| Formula | System | Method | Remark | non-dissociative adsorption energy (negative if bound) [eV] |
|---|---|---|---|---|
| a-SiO2 with a surface OH coverage of 4.1 per nm² | isopropanol adsorbed, 1.45 nm² periodic slab model | ωB97M-V//r2SCAN+rVV10 | not checked against measurements; one patch of a glass that a learned potential made; the slab has a lower form | -1.06 |